First-principles data

chlorine incorporated in place of oxygen in an amorphous InGaZnO4 network quenched at 270 kelvin per picosecond, charge +1, as a chloride ion, with Cl bonded to Zn at 2.22 Å, Zn at 2.34 Å, In at 2.83 Å by DFT (r2SCAN) (remark: a learned potential made the glass) => wavenumber of the highest harmonic normal mode of the defect in a frozen host 301 cm⁻¹, Bader effective charge of that Cl -0.62 e